Simulation summary

Compound, Space group, System, Method, Work function Φ [eV]
IrAl3, P63/mmc, "(11-20) surface, 10.7 Å film", PBEsol, 4.57